Calculated properties

* P at the Σ11 (332)[1-10] symmetric tilt grain boundary of fcc Cu, substituting for Cu 1.1 Å from the boundary plane, one solute atom per 1.20 nm²: r2SCAN (remark: this method missed its lab check) dopant or impurity segregation energy, bulk Cu substitutional site as zero (negative if trapped) -0.39 eV